HSE06 run on ferroelectric orthorhombic HfO₂, H interstitial, charge 0, spin 1/2, about C1 symmetry, nucleus: Hf with 7 O at 2.05 to 2.22 Å, 4.6 Å from the atom with the most spin (remark: hardly checked against measurements for such a metal; this charge is never the stable one; the electron may be partly the host's own; the orbital term is left out, and may be large; the isotropic part lacks core polarization) finished: ¹⁷⁷Hf principal hyperfine coupling constant (smallest in magnitude) = 27.8 MHz, ¹⁷⁷Hf principal hyperfine coupling constant (middle by magnitude) = 29.1 MHz, hafnium-177 hyperfine interaction tensor eigenvalue farthest from zero = 31.4 MHz